{"formula": "AgCu5Sb2", "sg": "Amm2", "case": "-1% biaxial strain in the (001) plane", "xc": "GGA-PBE", "a [angstrom]": 4.165, "cell length b [angstrom]": 5.661, "lattice parameter c [angstrom]": 11.00, "mass per unit volume [g/cm^3]": 8.568, "nearest-neighbor distance averaged over all atoms [angstrom]": 2.609, "smallest first-neighbour distance of antimony [angstrom]": 2.708}
{"formula": "alpha-tin monoxide", "case": "+2.4% biaxial strain in the (001) plane", "xc": "PBE+D3", "E_strain [meV/atom]": 9.422, "mean in-plane normal stress in the tension-positive convention [GPa]": 3.320}